Q: What does HSE06 hybrid DFT give for a Fe-on-Al substitution in alpha-aluminum(III) oxide in R-3c (charge -1, spin 2, about C1 symmetry, nucleus: Al with 6 O at 1.82 to 1.99 Å, 3.16 Å from the atom with the most spin) (remark: the isotropic part lacks core polarization)?
A: The ²⁷Al principal hyperfine constant A_ii (smallest in magnitude) is 0.81 MHz, the intermediate-magnitude principal component of A(²⁷Al) is 1.00 MHz and the largest-magnitude principal component of A(²⁷Al) is 2.87 MHz.